| Compound | System | Functional | Remark | Result |
|---|---|---|---|---|
| alpha-quartz SiO2 | Fe atom occupying a Si lattice site, lowest-energy structure taken separately for each charge | DFT-HSE06 | not checked against measurements | (0/1+) level relative to the valence band maximum 0.45 eV; ∂(ε(+1/0) − E_VBM)/∂P 72 meV/GPa; rate of change with pressure of EC − ET for the (+1/0) level 33 meV/GPa |
| adlayer of NiCp on Al/Ni-terminated NiAl(110) | surface cell area 1.64 nm² | RPBE//rev-vdW-DF2 | not checked against measurements | E_f per adsorbate at 0.6 nm⁻² (average, referenced to Ni(s), CH4(g) and H2(g)) 6.15 eV; E_f per adsorbate at 1.2 nm⁻² (average, referenced to Ni(s), CH4(g) and H2(g)) 6.18 eV; E_f per adsorbate at 1.8 nm⁻² (average, referenced to Ni(s), CH4(g) and H2(g)) 6.26 eV; E_f per adsorbate at 2.4 nm⁻² (average, referenced to Ni(s), CH4(g) and H2(g)) 6.31 eV; E_f per adsorbate at 3.0 nm⁻² (average, referenced to Ni(s), CH4(g) and H2(g)) 6.61 eV; E_f per adsorbate at 3.7 nm⁻² (average, referenced to Ni(s), CH4(g) and H2(g)) 6.93 eV |